Computed values

With ωB97X-D3(BJ), we obtain for gaseous FeI⁺ (quintet, cation of: iron monoiodide) an interatomic distance d(Fe-I) of 2.365 Å.
With ωB97X-D3(BJ), we obtain for gaseous FeI(CO)⁻ (triplet, anion of: carbonyliodoiron) an interatomic distance d(Fe-I) of 2.514 Å, an interatomic distance d(Fe-C) of 1.717 Å and a C–Fe–I interatomic angle of 180 degrees.